Calculated properties

At the r²SCAN level, KCuCO3 (space group C2/m) shows a bulk modulus of 34 GPa.

According to r²SCAN, SrCaEr6Ir14Si14 (space group P4mm) has a bulk modulus of 159 GPa.

At the r²SCAN level, Y2RuIr3 (space group R-3m) shows a bulk modulus of 202 GPa.

At the r²SCAN level, Ac3AlTe6 (space group P21212) shows a bulk modulus of 41 GPa.

According to r²SCAN, Hf11Al3B16 (space group P-6m2) has a bulk modulus of 200 GPa.

At the r²SCAN level, Ag4MgAl3O8 (space group R-3m) shows a bulk modulus of 163 GPa.

According to r²SCAN, TaReO6 (space group Pc) has a bulk modulus of 59 GPa.

According to r²SCAN, Sr5La3Ru4Ta4O24 (space group P1) has a bulk modulus of 182 GPa.

According to r²SCAN, NaV8S10 (space group Pm) has a bulk modulus of 57 GPa.

According to r²SCAN, RhTlInPb (space group C2221) has a bulk modulus of 53 GPa.

According to r2SCAN+U, AgVO4 (space group P-1) has a bulk modulus of 106 GPa.

According to r²SCAN, NiFeHfTi2Mo18S41 (space group P1) has a bulk modulus of 49 GPa.